First-principles data

Calculations on LaCe2SnO (space group P4/mmm) with SevenNet-0 (machine-learned potential) yield a formation enthalpy of -1.52 eV per atom.